Relaxed structures from a DFT study of these cases:
- tricarbonyl(cycloheptatriene)molybdenum adsorbed on a full inhibitor layer of trimethoxy(propyl)silane (bound by Si(nPr)(OMe)3 → SiC5H13O2* + CH3O*; 1.7 per nm²) on bare TiN(100)
- the reaction Mo(cht)(CO)3 → Mo(cht)(CO)2* + CO* (Mo(cht)(CO)3 = tricarbonyl(cycloheptatriene)molybdenum) at a full inhibitor layer of trimethoxy(propyl)silane (bound by Si(nPr)(OMe)3 → SiC5H13O2* + CH3O*; 1.7 per nm²) on bare TiN(100)
- the reaction Mo(cht)(CO)3 → C10H7MoO3* + H* (by C-H scission, on the surface's metal atoms; Mo(cht)(CO)3 = tricarbonyl(cycloheptatriene)molybdenum) at a full inhibitor layer of trimethoxy(propyl)silane (bound by Si(nPr)(OMe)3 → SiC5H13O2* + CH3O*; 1.7 per nm²) on bare TiN(100)
- the reaction [CH3O]* + Mo(cht)(CO)3 → [CH3O]Mo(cht)(CO)2* + CO (Mo(cht)(CO)3 = tricarbonyl(cycloheptatriene)molybdenum) at a full inhibitor layer of trimethoxy(propyl)silane (bound by Si(nPr)(OMe)3 → SiC5H13O2* + CH3O*; 1.7 per nm²) on bare TiN(100)
- tricarbonyl(cycloheptatriene)molybdenum adsorbed on a full inhibitor layer of trimethoxy(propyl)silane (bound by Si(nPr)(OMe)3 → SiC5H13O2* + CH3O*; 1.7 per nm²), less one molecule per cell, on bare TiN(100)
- the reaction [CH3O]* + Mo(cht)(CO)3 → [CH3O]Mo(cht)(CO)2* + CO (Mo(cht)(CO)3 = tricarbonyl(cycloheptatriene)molybdenum) at a full inhibitor layer of trimethoxy(propyl)silane (bound by Si(nPr)(OMe)3 → SiC5H13O2* + CH3O*; 1.7 per nm²), less one molecule per cell, on bare TiN(100)
- the reaction Mo(cht)(CO)3 → C10H7MoO3* + H* (by C-H scission, on the surface's metal atoms; Mo(cht)(CO)3 = tricarbonyl(cycloheptatriene)molybdenum) at a full inhibitor layer of trimethoxy(propyl)silane (bound by Si(nPr)(OMe)3 → SiC5H13O2* + CH3O*; 1.7 per nm²), less one molecule per cell, on bare TiN(100)

They can include metastable forms and reference structures, such as a clean host or a free molecule. Learned potentials proposed many of the starting structures, and made any amorphous part.

A slab (C28H56MoN80O12Si3Ti80), relaxed in r2SCAN+rVV10 with the first 80 atoms held:
260
Lattice="13.3585 0 0 0 13.3585 0 0 0 30" pbc="T T F"
N 0 0 6
N 6.679 0 6
Ti 4.676 0.668 6
Ti 11.355 0.668 6
N 2.672 1.336 6
N 9.351 1.336 6
Ti 0.668 2.004 6
Ti 7.347 2.004 6
N 5.343 2.672 6
N 12.023 2.672 6
Ti 3.34 3.34 6
Ti 10.019 3.34 6
N 1.336 4.008 6
N 8.015 4.008 6
Ti 6.011 4.676 6
Ti 12.691 4.676 6
N 4.008 5.343 6
N 10.687 5.343 6
Ti 2.004 6.011 6
Ti 8.683 6.011 6
N 0 6.679 6
N 6.679 6.679 6
Ti 4.676 7.347 6
Ti 11.355 7.347 6
N 2.672 8.015 6
N 9.351 8.015 6
Ti 0.668 8.683 6
Ti 7.347 8.683 6
N 5.343 9.351 6
N 12.023 9.351 6
Ti 3.34 10.019 6
Ti 10.019 10.019 6
N 1.336 10.687 6
N 8.015 10.687 6
Ti 6.011 11.355 6
Ti 12.691 11.355 6
N 4.008 12.023 6
N 10.687 12.023 6
Ti 2.004 12.691 6
Ti 8.683 12.691 6
Ti 0 0 8.112
Ti 6.679 0 8.112
N 4.676 0.668 8.112
N 11.355 0.668 8.112
Ti 2.672 1.336 8.112
Ti 9.351 1.336 8.112
N 0.668 2.004 8.112
N 7.347 2.004 8.112
Ti 5.343 2.672 8.112
Ti 12.023 2.672 8.112
N 3.34 3.34 8.112
N 10.019 3.34 8.112
Ti 1.336 4.008 8.112
Ti 8.015 4.008 8.112
N 6.011 4.676 8.112
N 12.691 4.676 8.112
Ti 4.008 5.343 8.112
Ti 10.687 5.343 8.112
N 2.004 6.011 8.112
N 8.683 6.011 8.112
Ti 0 6.679 8.112
Ti 6.679 6.679 8.112
N 4.676 7.347 8.112
N 11.355 7.347 8.112
Ti 2.672 8.015 8.112
Ti 9.351 8.015 8.112
N 0.668 8.683 8.112
N 7.347 8.683 8.112
Ti 5.343 9.351 8.112
Ti 12.023 9.351 8.112
N 3.34 10.019 8.112
N 10.019 10.019 8.112
Ti 1.336 10.687 8.112
Ti 8.015 10.687 8.112
N 6.011 11.355 8.112
N 12.691 11.355 8.112
Ti 4.008 12.023 8.112
Ti 10.687 12.023 8.112
N 2.004 12.691 8.112
N 8.683 12.691 8.112
N 6.682 0.002 10.231
Ti 11.38 0.631 10.23
Ti 4.658 0.69 10.225
N 9.356 1.333 10.235
Ti 0.687 1.964 10.225
Ti 7.335 1.997 10.189
N 5.344 2.673 10.248
N 12.037 2.663 10.245
Ti 3.345 3.331 10.216
Ti 10.019 3.332 10.223
N 1.336 4.004 10.231
N 8.003 3.999 10.235
Ti 5.978 4.671 10.208
Ti 12.697 4.691 10.221
N 10.691 5.345 10.231
Ti 2.024 6.03 10.235
Ti 8.69 6.002 10.22
N 0.007 6.673 10.231
N 6.673 6.677 10.227
Ti 4.656 7.349 10.217
Ti 11.363 7.345 10.188
N 2.669 8.024 10.247
N 9.355 8.019 10.237
Ti 0.657 8.666 10.245
Ti 7.33 8.69 10.228
N 5.336 9.353 10.239
N 12.024 9.355 10.238
Ti 3.342 10.005 10.184
Ti 10.044 10.036 10.204
N 1.335 10.691 10.249
N 8.023 10.686 10.224
Ti 6.013 11.363 10.222
Ti 12.676 11.377 10.248
N 3.996 12.022 10.234
Ti 1.983 12.724 10.23
Ti 8.705 12.69 10.209
N 0.003 13.354 10.217
N 2.67 1.341 10.269
N 4.005 5.342 10.261
N 10.689 12.024 10.271
Ti 9.449 1.318 12.215
Ti 12.043 2.692 12.223
Ti 1.36 4.004 12.219
Ti 8.042 4.092 12.213
Ti 10.656 5.248 12.211
Ti 6.665 6.66 12.21
Ti 9.239 8.021 12.216
Ti 1.273 10.704 12.221
Ti 8.044 10.697 12.211
Ti 4.008 12.113 12.203
N 4.673 0.669 12.342
N 0.669 2.038 12.317
Ti 5.228 2.721 12.283
N 3.337 3.347 12.321
N 6.032 4.672 12.308
Ti 0.092 6.624 12.271
N 4.681 7.365 12.31
Ti 2.633 7.915 12.295
Ti 5.477 9.351 12.284
Ti 12.036 9.463 12.276
N 10.009 10.001 12.313
N 2.032 12.683 12.345
N 8.68 12.701 12.321
Ti 6.668 13.228 12.257
N 11.329 0.69 12.358
N 10.023 3.329 12.399
N 12.688 4.659 12.369
N 2.008 5.993 12.407
N 8.677 6.007 12.401
N 0.656 8.688 12.354
N 7.355 8.681 12.411
N 12.687 11.336 12.388
N 6.012 11.351 12.365
Ti 13.335 13.354 12.398
Ti 2.639 1.32 12.532
Ti 4.021 5.373 12.481
Ti 10.662 12.015 12.535
N 7.398 2.021 12.667
N 11.29 7.31 12.653
N 3.319 10.069 12.696
Si 7.103 1.782 14.319
Si 11.636 7.446 14.306
O 6.693 0.159 14.438
O 2.612 1.523 14.405
O 4.257 5.433 14.381
Si 3.465 9.792 14.366
O 10.466 11.911 14.435
C 13.331 0.038 14.487
O 13.126 6.722 14.536
O 11.878 9.084 14.474
O 5.108 9.55 14.525
H 8.897 10.553 14.537
O 5.735 2.661 14.605
H 2.366 3.558 14.649
H 5.739 6.859 14.592
O 2.714 8.326 14.561
H 0.904 2.558 14.936
H 6.23 5.178 14.939
H 8.554 7.461 14.926
H 4.7 0.159 15.024
C 1.999 2.593 15.049
H 9.389 3.85 14.987
C 5.395 5.893 15.017
H 1.745 11.293 15.006
H 12.634 4.778 15.138
C 9.33 11.431 15.068
H 5.567 11.955 15.081
H 8.544 12.193 15.145
H 0.991 5.226 15.214
H 6.976 9.07 15.159
H 9.282 1.406 15.317
H 0.39 9.386 15.292
C 5.644 13.023 15.272
C 13.334 5.58 15.382
H 12.602 10.765 15.363
H 3.244 12.015 15.425
H 10.282 5.774 15.462
H 2.848 6.521 15.515
C 12.711 9.685 15.459
C 2.705 11.064 15.496
C 8.422 2.034 15.598
C 10.494 6.835 15.633
C 6.014 9.333 15.597
O 13.342 0.071 15.657
H 4.444 3.707 15.789
C 2.615 7.555 15.763
C 9.185 7.605 15.814
C 5.095 2.842 15.88
C 8.882 3.464 15.88
H 9.395 8.678 15.874
H 8.011 4.11 16.041
H 4.503 1.968 16.137
H 2.222 2.59 16.12
H 5.213 6.075 16.089
H 9.553 11.067 16.084
H 1.603 7.641 16.161
H 5.675 8.512 16.231
H 6.126 10.237 16.2
H 5.884 13.194 16.327
H 13.22 5.861 16.429
H 8.035 1.578 16.522
H 3.326 7.916 16.512
H 12.391 9.367 16.457
H 5.853 3.023 16.649
H 11.065 6.865 16.572
H 11.268 11.886 16.755
H 10.692 2.903 16.933
H 8.122 6.113 16.98
C 2.433 10.742 16.972
C 9.811 3.531 17.085
C 8.425 7.159 17.058
H 1.856 9.816 17.058
H 7.527 7.755 17.224
H 10.129 0.497 17.323
H 10.155 4.545 17.294
H 1.793 11.535 17.365
C 0.014 2.421 17.636
H 4.3 9.793 17.585
O 0.047 3.584 17.656
H 4.286 11.555 17.736
C 11.494 12.311 17.728
Mo 13.331 0.48 17.844
C 3.678 10.654 17.84
C 1.889 0.683 17.878
O 3.054 0.771 17.867
H 9.054 7.256 17.947
C 10.84 0.119 18.047
H 9.294 3.168 17.978
H 12.91 10.731 18.012
C 12.571 11.674 18.423
H 3.412 10.559 18.895
C 10.906 0.767 19.406
H 10.339 1.697 19.383
C 0.001 12.185 19.476
C 12.345 1.089 19.77
H 0.848 11.567 19.759
C 13.297 0.104 20.09
H 10.444 0.126 20.169
H 12.516 2.065 20.212
H 0.778 0.37 20.723

A slab (C18H48N80O9Si3Ti80), relaxed in r2SCAN+rVV10 with the first 80 atoms held:
238
Lattice="13.3585 0 0 0 13.3585 0 0 0 25" pbc="T T F"
N 0 0 6
N 6.679 0 6
Ti 4.676 0.668 6
Ti 11.355 0.668 6
N 2.672 1.336 6
N 9.351 1.336 6
Ti 0.668 2.004 6
Ti 7.347 2.004 6
N 5.343 2.672 6
N 12.023 2.672 6
Ti 3.34 3.34 6
Ti 10.019 3.34 6
N 1.336 4.008 6
N 8.015 4.008 6
Ti 6.011 4.676 6
Ti 12.691 4.676 6
N 4.008 5.343 6
N 10.687 5.343 6
Ti 2.004 6.011 6
Ti 8.683 6.011 6
N 0 6.679 6
N 6.679 6.679 6
Ti 4.676 7.347 6
Ti 11.355 7.347 6
N 2.672 8.015 6
N 9.351 8.015 6
Ti 0.668 8.683 6
Ti 7.347 8.683 6
N 5.343 9.351 6
N 12.023 9.351 6
Ti 3.34 10.019 6
Ti 10.019 10.019 6
N 1.336 10.687 6
N 8.015 10.687 6
Ti 6.011 11.355 6
Ti 12.691 11.355 6
N 4.008 12.023 6
N 10.687 12.023 6
Ti 2.004 12.691 6
Ti 8.683 12.691 6
Ti 0 0 8.112
Ti 6.679 0 8.112
N 4.676 0.668 8.112
N 11.355 0.668 8.112
Ti 2.672 1.336 8.112
Ti 9.351 1.336 8.112
N 0.668 2.004 8.112
N 7.347 2.004 8.112
Ti 5.343 2.672 8.112
Ti 12.023 2.672 8.112
N 3.34 3.34 8.112
N 10.019 3.34 8.112
Ti 1.336 4.008 8.112
Ti 8.015 4.008 8.112
N 6.011 4.676 8.112
N 12.691 4.676 8.112
Ti 4.008 5.343 8.112
Ti 10.687 5.343 8.112
N 2.004 6.011 8.112
N 8.683 6.011 8.112
Ti 0 6.679 8.112
Ti 6.679 6.679 8.112
N 4.676 7.347 8.112
N 11.355 7.347 8.112
Ti 2.672 8.015 8.112
Ti 9.351 8.015 8.112
N 0.668 8.683 8.112
N 7.347 8.683 8.112
Ti 5.343 9.351 8.112
Ti 12.023 9.351 8.112
N 3.34 10.019 8.112
N 10.019 10.019 8.112
Ti 1.336 10.687 8.112
Ti 8.015 10.687 8.112
N 6.011 11.355 8.112
N 12.691 11.355 8.112
Ti 4.008 12.023 8.112
Ti 10.687 12.023 8.112
N 2.004 12.691 8.112
N 8.683 12.691 8.112
N 6.683 0.002 10.232
Ti 11.346 0.644 10.2
Ti 4.66 0.692 10.229
N 9.347 1.336 10.235
Ti 0.701 1.998 10.198
Ti 7.339 1.995 10.191
N 12.038 2.666 10.234
Ti 3.348 3.329 10.225
Ti 10.018 3.336 10.224
N 1.34 4.011 10.233
N 8.002 4 10.238
Ti 5.976 4.67 10.214
Ti 12.693 4.696 10.219
N 10.69 5.349 10.233
Ti 2.024 6.025 10.242
Ti 8.688 6.004 10.222
N 0.006 6.674 10.232
N 6.672 6.677 10.23
Ti 4.657 7.347 10.221
Ti 11.363 7.352 10.189
N 2.669 8.021 10.248
N 9.354 8.02 10.241
Ti 0.656 8.665 10.245
Ti 7.33 8.689 10.229
N 12.02 9.345 10.239
N 5.336 9.352 10.244
Ti 3.343 10.002 10.176
Ti 10.043 10.036 10.208
N 1.336 10.689 10.234
N 8.022 10.686 10.228
Ti 12.666 11.341 10.225
Ti 6.008 11.365 10.227
N 4.005 12.019 10.23
Ti 2.019 12.715 10.202
Ti 8.706 12.689 10.209
N 0.001 13.357 10.228
N 2.671 1.342 10.265
N 5.345 2.673 10.252
N 4.005 5.341 10.268
N 10.688 12.024 10.259
Ti 9.458 1.316 12.216
Ti 12.045 2.686 12.207
Ti 1.357 4.002 12.22
Ti 8.042 4.092 12.217
Ti 10.657 5.25 12.214
Ti 6.663 6.659 12.215
Ti 9.241 8.025 12.222
Ti 1.268 10.713 12.2
Ti 8.048 10.701 12.212
Ti 4.009 12.115 12.199
Ti 13.346 13.355 12.215
N 0.654 2.004 12.337
Ti 5.224 2.714 12.29
N 3.329 3.338 12.347
N 6.03 4.67 12.32
Ti 0.087 6.629 12.271
N 4.678 7.366 12.322
Ti 2.63 7.914 12.295
Ti 5.475 9.351 12.288
Ti 12.04 9.47 12.28
N 10.008 10.009 12.328
N 1.998 12.684 12.341
N 8.687 12.7 12.327
Ti 6.671 13.228 12.258
N 4.673 0.669 12.351
N 11.37 0.686 12.355
N 10.028 3.328 12.399
N 12.688 4.659 12.372
N 2.003 5.992 12.412
N 8.677 6.007 12.405
N 0.655 8.692 12.354
N 7.355 8.683 12.416
N 6.013 11.351 12.369
N 12.706 11.37 12.391
Ti 2.63 1.308 12.526
Ti 4.017 5.371 12.49
Ti 10.679 12.024 12.518
N 7.409 2.019 12.683
N 11.291 7.314 12.677
N 3.313 10.075 12.691
Si 7.117 1.768 14.33
Si 11.641 7.456 14.326
O 6.718 0.14 14.446
O 2.587 1.376 14.426
O 4.228 5.43 14.405
Si 3.439 9.819 14.361
O 10.586 11.989 14.407
O 11.875 9.094 14.499
O 5.736 2.633 14.616
O 13.135 6.73 14.56
H 5.715 6.85 14.618
O 2.689 8.357 14.58
O 5.079 9.583 14.552
H 9.088 10.606 14.763
H 2.2 3.345 14.914
H 8.565 7.461 14.939
H 1.701 11.339 14.914
H 4.727 0.133 15.023
H 0.806 2.235 15.039
H 9.416 3.803 15.007
H 6.201 5.17 14.967
C 5.366 5.886 15.042
H 12.664 4.761 15.076
H 5.587 11.928 15.061
C 1.897 2.315 15.181
H 1.017 5.225 15.164
H 6.931 9.07 15.21
C 9.571 11.5 15.209
H 9.27 1.341 15.345
H 3.19 12.079 15.316
C 5.67 12.994 15.267
C 13.357 5.561 15.353
H 0.348 9.494 15.353
H 12.485 10.81 15.403
C 2.65 11.133 15.435
H 8.78 12.246 15.378
H 10.293 5.774 15.482
C 12.653 9.737 15.503
C 8.43 1.996 15.623
H 2.846 6.573 15.565
C 5.963 9.337 15.635
H 4.397 3.669 15.747
C 10.503 6.835 15.656
C 2.595 7.608 15.794
C 9.189 7.599 15.834
C 5.065 2.82 15.867
C 8.939 3.406 15.912
H 9.394 8.671 15.907
H 4.483 1.934 16.118
H 8.093 4.069 16.128
H 5.182 6.07 16.115
H 1.579 7.685 16.184
H 9.961 11.186 16.191
H 2.106 2.19 16.254
H 5.606 8.51 16.252
H 6.078 10.23 16.253
H 5.913 13.146 16.325
H 13.246 5.798 16.415
H 8.03 1.549 16.546
H 3.296 7.993 16.542
H 12.337 9.405 16.498
H 11.07 6.869 16.598
H 5.798 3.026 16.654
H 10.796 2.805 16.845
C 2.343 10.899 16.92
H 8.129 6.086 16.976
H 1.751 9.988 17.044
C 9.927 3.426 17.073
C 8.419 7.135 17.066
H 7.511 7.719 17.224
H 10.278 4.434 17.299
H 1.709 11.72 17.27
H 4.189 9.946 17.568
H 4.206 11.705 17.684
C 3.578 10.818 17.806
H 9.464 3.024 17.978
H 9.036 7.233 17.964
H 3.303 10.747 18.86

A slab (C18H48N80O9Si3Ti80), relaxed in r2SCAN+rVV10 with the first 80 atoms held:
238
Lattice="13.3585 0 0 0 13.3585 0 0 0 25" pbc="T T F"
N 0 0 6
N 6.679 0 6
Ti 4.676 0.668 6
Ti 11.355 0.668 6
N 2.672 1.336 6
N 9.351 1.336 6
Ti 0.668 2.004 6
Ti 7.347 2.004 6
N 5.343 2.672 6
N 12.023 2.672 6
Ti 3.34 3.34 6
Ti 10.019 3.34 6
N 1.336 4.008 6
N 8.015 4.008 6
Ti 6.011 4.676 6
Ti 12.691 4.676 6
N 4.008 5.343 6
N 10.687 5.343 6
Ti 2.004 6.011 6
Ti 8.683 6.011 6
N 0 6.679 6
N 6.679 6.679 6
Ti 4.676 7.347 6
Ti 11.355 7.347 6
N 2.672 8.015 6
N 9.351 8.015 6
Ti 0.668 8.683 6
Ti 7.347 8.683 6
N 5.343 9.351 6
N 12.023 9.351 6
Ti 3.34 10.019 6
Ti 10.019 10.019 6
N 1.336 10.687 6
N 8.015 10.687 6
Ti 6.011 11.355 6
Ti 12.691 11.355 6
N 4.008 12.023 6
N 10.687 12.023 6
Ti 2.004 12.691 6
Ti 8.683 12.691 6
Ti 0 0 8.112
Ti 6.679 0 8.112
N 4.676 0.668 8.112
N 11.355 0.668 8.112
Ti 2.672 1.336 8.112
Ti 9.351 1.336 8.112
N 0.668 2.004 8.112
N 7.347 2.004 8.112
Ti 5.343 2.672 8.112
Ti 12.023 2.672 8.112
N 3.34 3.34 8.112
N 10.019 3.34 8.112
Ti 1.336 4.008 8.112
Ti 8.015 4.008 8.112
N 6.011 4.676 8.112
N 12.691 4.676 8.112
Ti 4.008 5.343 8.112
Ti 10.687 5.343 8.112
N 2.004 6.011 8.112
N 8.683 6.011 8.112
Ti 0 6.679 8.112
Ti 6.679 6.679 8.112
N 4.676 7.347 8.112
N 11.355 7.347 8.112
Ti 2.672 8.015 8.112
Ti 9.351 8.015 8.112
N 0.668 8.683 8.112
N 7.347 8.683 8.112
Ti 5.343 9.351 8.112
Ti 12.023 9.351 8.112
N 3.34 10.019 8.112
N 10.019 10.019 8.112
Ti 1.336 10.687 8.112
Ti 8.015 10.687 8.112
N 6.011 11.355 8.112
N 12.691 11.355 8.112
Ti 4.008 12.023 8.112
Ti 10.687 12.023 8.112
N 2.004 12.691 8.112
N 8.683 12.691 8.112
N 6.683 0.002 10.238
Ti 11.347 0.643 10.2
Ti 4.658 0.695 10.23
N 9.349 1.335 10.233
Ti 0.698 1.992 10.201
Ti 7.339 1.996 10.198
N 5.346 2.674 10.246
N 12.037 2.664 10.235
Ti 3.347 3.329 10.22
Ti 10.018 3.335 10.225
N 1.337 4.008 10.231
N 8.001 4.001 10.236
Ti 5.974 4.671 10.212
Ti 12.69 4.695 10.217
N 10.689 5.348 10.231
Ti 2.024 6.024 10.237
Ti 8.69 6.005 10.221
N 0.006 6.673 10.228
N 6.673 6.678 10.228
Ti 4.657 7.349 10.218
Ti 11.365 7.351 10.191
N 2.669 8.02 10.246
N 9.355 8.02 10.24
Ti 0.657 8.665 10.246
Ti 7.333 8.691 10.228
N 12.021 9.346 10.242
N 5.338 9.354 10.242
Ti 3.342 10.003 10.187
Ti 10.043 10.037 10.209
N 1.334 10.69 10.236
N 8.021 10.688 10.229
Ti 12.666 11.343 10.228
Ti 6.008 11.368 10.231
N 4.004 12.022 10.227
Ti 2.015 12.715 10.203
Ti 8.709 12.687 10.21
N 0 13.355 10.231
N 2.67 1.342 10.264
N 4.004 5.342 10.264
N 10.689 12.023 10.261
Ti 9.454 1.317 12.216
Ti 12.045 2.684 12.21
Ti 1.356 4 12.214
Ti 8.039 4.096 12.213
Ti 10.655 5.247 12.212
Ti 6.662 6.664 12.211
Ti 9.242 8.024 12.222
Ti 1.269 10.709 12.203
Ti 8.045 10.7 12.212
Ti 4.011 12.117 12.199
Ti 13.343 13.354 12.218
Ti 5.211 2.715 12.284
N 3.322 3.341 12.346
N 6.026 4.673 12.319
Ti 0.09 6.63 12.264
N 4.68 7.368 12.319
Ti 2.631 7.915 12.291
Ti 5.477 9.351 12.284
Ti 12.038 9.461 12.285
N 10.01 10.006 12.331
N 1.994 12.682 12.334
N 8.689 12.7 12.331
Ti 6.676 13.237 12.264
N 4.675 0.669 12.35
N 11.367 0.684 12.355
N 0.655 2.006 12.354
N 10.024 3.328 12.401
N 12.686 4.658 12.367
N 2.002 5.991 12.404
N 8.676 6.008 12.401
N 0.656 8.69 12.359
N 7.357 8.684 12.415
N 6.014 11.357 12.374
N 12.705 11.365 12.392
Ti 2.628 1.311 12.524
Ti 4.014 5.375 12.482
Ti 10.676 12.02 12.526
N 7.392 2.028 12.667
N 11.296 7.306 12.675
N 3.321 10.069 12.684
Si 7.077 1.837 14.319
Si 11.653 7.408 14.326
O 2.603 1.244 14.423
O 4.207 5.451 14.394
Si 3.452 9.817 14.354
O 10.592 11.97 14.415
O 6.781 0.194 14.496
O 13.165 6.712 14.543
O 11.853 9.047 14.531
O 5.627 2.602 14.553
H 5.734 6.82 14.639
O 2.699 8.359 14.587
O 5.092 9.581 14.552
H 8.615 7.328 14.84
H 9.286 10.43 14.852
H 1.694 11.302 14.892
H 4.779 0.128 15.045
H 0.867 0.26 14.994
H 6.166 5.124 14.967
C 5.35 5.861 15.046
H 9.361 2.156 15.09
H 12.746 4.73 15.051
H 1.097 5.219 15.072
H 5.678 11.948 15.082
H 0.858 2.018 15.219
H 6.926 8.989 15.196
C 9.579 11.441 15.198
H 3.174 12.094 15.245
H 8.677 12.074 15.182
C 1.506 1.127 15.257
C 0.08 5.535 15.31
C 5.731 13.013 15.301
H 10.374 5.612 15.376
H 0.329 9.452 15.383
H 12.458 10.76 15.443
C 2.655 11.141 15.406
C 8.379 2.365 15.54
H 4.085 3.519 15.515
C 12.632 9.687 15.538
H 8.34 3.46 15.635
H 2.875 6.594 15.6
C 10.524 6.676 15.614
C 5.98 9.315 15.628
C 4.898 2.842 15.763
C 9.165 7.354 15.792
C 2.607 7.628 15.811
H 9.311 8.411 16.037
H 5.162 6.033 16.12
H 4.493 1.911 16.157
H 1.586 7.694 16.19
H 6.15 10.218 16.22
H 9.903 11.34 16.247
H 1.821 0.984 16.303
H 5.591 8.525 16.273
H 0.012 5.758 16.378
H 5.957 13.162 16.362
H 5.558 3.312 16.498
H 12.321 9.349 16.532
H 8.124 5.637 16.604
H 11.063 6.682 16.573
H 3.292 8.036 16.561
H 8.38 0.62 16.8
C 8.313 1.705 16.923
C 8.325 6.678 16.868
C 2.369 10.953 16.901
H 7.362 7.174 17.006
H 1.807 10.029 17.065
H 1.711 11.766 17.226
H 7.343 1.904 17.393
H 10.406 1.964 17.398
H 4.255 10.09 17.56
H 4.21 11.851 17.609
C 9.431 2.184 17.839
H 8.847 6.684 17.829
C 3.616 10.949 17.774
H 9.372 3.265 17.993
H 9.387 1.701 18.818
H 3.357 10.909 18.833
